DFT results

revPBE+D3(BJ) run on GeSi3O8 in C2/m, -0.5% biaxial strain in the (100) plane finished: hole effective mass (harmonic mean over directions) = 1.266 m_e
Tersoff (force field) run on Ge5Si9 in No. 160 (remark: without LO-TO splitting) finished: ω_max(Γ) = 518 cm⁻¹